Simulation summary

ordered Zn0.5Cd0.5Bi2O6 [Pm] (+1.6% (100) biaxial strain) was studied in PBE, where its elastic strain energy equals 2.970 meV atom⁻¹ and its average of the two in-plane principal stresses (tension taken as positive) equals 2.273 GPa.

Within PBE, LiAuO [Fddd] (uniaxial [100] strain of -0.75%) is found to have an elastic strain energy of 0.185 meV atom⁻¹ and a uniaxial stress (+ tensile, − compressive) of -0.584 GPa.

Within PBE, SnGe2Si [Cm] (-1.5% uniaxial strain along [100]) is found to have an elastic strain energy of 1.963 meV atom⁻¹ and a uniaxial stress (+ tensile, − compressive) of -1.622 GPa.

A sheet of C (+4.8% biaxial strain in its plane) was studied in TPSS, where its elastic strain energy equals 137.1 meV atom⁻¹ and its average in-plane stress σ2D (+ tensile, − compressive) equals 15.84 N/m.

Within SevenNet-0 (machine-learned potential), PdNi3Ge4 [Pm] (-2.25% uniaxial deformation along [001], cell otherwise fixed) is found to have an elastic strain energy of 3.527 meV atom⁻¹ and a uniaxial stress (+ tensile, − compressive) of -3.542 GPa.

Within PET-OMAD-S (machine-learned potential), a free-standing 2D crystal of zirconium monochloride (-0.8% equibiaxial in-plane strain) is found to have an elastic strain energy of 1.124 meV atom⁻¹ and an average in-plane stress σ2D (+ tensile, − compressive) of -0.896 N/m.

Within MACE-MPA-0 (machine-learned potential), Fe3Co2Ni7 [Amm2] (uniaxial [001] strain of +2%) is found to have an elastic strain energy of 3.323 meV atom⁻¹ and a uniaxial stress (+ tensile, − compressive) of 4.611 GPa.

ordered Si0.5Ge0.5 [Pmma] (+3.6% uniaxial deformation along [001], cell otherwise fixed) was studied in GFN1-xTB (tight binding), where its elastic strain energy equals 10.20 meV atom⁻¹ and its uniaxial stress (+ tensile, − compressive) equals 3.827 GPa.

Within LAK, SnZr2CGe2 [I-4m2] (-3% (001) biaxial strain) (remark: doubtful) is found to have an elastic strain energy of 12.48 meV atom⁻¹.

rock salt scandium nitride (sheared by +3.38% between the [110] and [001] axes) was studied in r2SCAN, where its elastic strain energy equals 7.294 meV atom⁻¹ and its shear component of the stress tensor equals 6.022 GPa.

WZ indium phosphide (+2% (0001) biaxial strain) was studied in WC, where its elastic strain energy equals 8.539 meV atom⁻¹ and its average of the two in-plane principal stresses (tension taken as positive) equals 2.599 GPa.

Within PBE, a free-standing 2D crystal of hafnium pentatelluride (-1.5% equibiaxial in-plane strain) (remark: doubtful) is found to have an elastic strain energy of 5.320 meV atom⁻¹.

ordered Sn0.125Si0.375Ge0.5 [Amm2] (sheared by +2.4% between the [100] and [001] axes) was studied in GFN1-xTB (tight binding), where its elastic strain energy equals 1.541 meV atom⁻¹ and its shear component of the stress tensor equals 0.859 GPa.

Within PET-OMat-S+D3(BJ) (machine-learned potential), jadeite (NaAlSi2O6) (+1.5% (001) biaxial strain) is found to have an elastic strain energy of 3.718 meV atom⁻¹ and an average of the two in-plane principal stresses (tension taken as positive) of 3.756 GPa.

Pb7Bi4Se13 [C2/m] (uniaxial [100] strain of +1%) was studied in PET-OMAD-S (machine-learned potential), where its elastic strain energy equals 0.293 meV atom⁻¹ and its uniaxial stress (+ tensile, − compressive) equals 0.323 GPa.

Within SevenNet-l3i5 (machine-learned potential), TaWC2 [P4/mmm] (+2.4% (001) biaxial strain) is found to have an elastic strain energy of 21.58 meV atom⁻¹ and an average of the two in-plane principal stresses (tension taken as positive) of 12.61 GPa.

Within PBEsol, LiSbTe2 [P-3m1] (-3% uniaxial strain along [0001], other dimensions held) is found to have an elastic strain energy of 4.265 meV atom⁻¹ and a uniaxial stress (+ tensile, − compressive) of -1.668 GPa.

Pb2TiSnO6 [Fm-3m] (uniaxial [110] strain of +2%) was studied in PBE, where its elastic strain energy equals 1.823 meV atom⁻¹ and its uniaxial stress (+ tensile, − compressive) equals 2.668 GPa.

Within MACE-MPA-0 (machine-learned potential), Si3CO8 [C2] (-0.75% (001) biaxial strain) is found to have an elastic strain energy of 0.451 meV atom⁻¹ and an average of the two in-plane principal stresses (tension taken as positive) of -0.790 GPa.

B4 magnesium oxide (uniaxial [1-100] strain of -2.4%) was studied in rigid-ion Morse (force field), where its elastic strain energy equals 1.558 meV atom⁻¹ and its uniaxial stress (+ tensile, − compressive) equals -1.702 GPa.

ordered Ge0.625Si0.375 [R3m] (+1.5% (0001) biaxial strain) was studied in PET-OMat-S (machine-learned potential), where its elastic strain energy equals 5.108 meV atom⁻¹ and its average of the two in-plane principal stresses (tension taken as positive) equals 2.355 GPa.

Si6Ge5C [Cm] (+3.6% shear strain between [001] and [010]) was studied in r2SCAN, where its elastic strain energy equals 6.002 meV atom⁻¹ and its shear component of the stress tensor equals 2.811 GPa.

Within MACE-MPA-0 (machine-learned potential), Li2Sn2O5 [Ccc2] (uniaxial [010] strain of +1.5%) is found to have an elastic strain energy of 0.690 meV atom⁻¹ and a uniaxial stress (+ tensile, − compressive) of 0.964 GPa.

Within MACE-MPA-0 (machine-learned potential), ordered Na1.5Li0.5ZnS2 [Imm2] (uniaxial [100] strain of +2.4%) is found to have an elastic strain energy of 2.607 meV atom⁻¹ and a uniaxial stress (+ tensile, − compressive) of 1.620 GPa.

inverse spinel magnesium gallate [Imma] (uniaxial [001] strain of +0.75%) was studied in PET-OMAD-S (machine-learned potential), where its elastic strain energy equals 0.352 meV atom⁻¹ and its uniaxial stress (+ tensile, − compressive) equals 1.449 GPa.

ordered W0.25Mo0.75S2 [Cm] (+1.5% uniaxial deformation along [001], cell otherwise fixed) was studied in GFN1-xTB (tight binding) (remark: doubtful: it relaxed to a cell whose proportions differ from the given one's by over 8%), where its elastic strain energy equals 1.948 meV atom⁻¹ and its uniaxial stress (+ tensile, − compressive) equals 2.343 GPa.

zinc-blende CdTe [F-43m] (+2.4% biaxial strain in the (001) plane, other dimensions held) was studied in PBE, where its elastic strain energy equals 8.424 meV atom⁻¹ and its average of the two in-plane principal stresses (tension taken as positive) equals 1.640 GPa.

ordered BaZr0.5Ti0.5O3 [Fm-3m] (-0.8% (110) biaxial strain) was studied in LDA+U+SOC, where its elastic strain energy equals 1.983 meV atom⁻¹ and its average of the two in-plane principal stresses (tension taken as positive) equals -3.035 GPa.

A free-standing 2D crystal of tungsten disulfide (+3% equibiaxial in-plane strain) was studied in r2SCAN, where its elastic strain energy equals 28.98 meV atom⁻¹ and its average in-plane stress σ2D (+ tensile, − compressive) equals 5.147 N/m.

CdZn2O3 [Cm] (uniaxial [010] strain of +2%) was studied in PET-OMat-S (machine-learned potential), where its elastic strain energy equals 1.592 meV atom⁻¹ and its uniaxial stress (+ tensile, − compressive) equals 1.810 GPa.

GeSi2O6 [C222] (+0.5% (001) biaxial strain) was studied in PET-OMat-S (machine-learned potential), where its elastic strain energy equals 0.276 meV atom⁻¹ and its average of the two in-plane principal stresses (tension taken as positive) equals 0.594 GPa.

zinc blende gallium arsenide [F-43m] (-1.5% (110) biaxial strain) was studied in GFN1-xTB (tight binding), where its elastic strain energy equals 3.658 meV atom⁻¹ and its average of the two in-plane principal stresses (tension taken as positive) equals -1.655 GPa.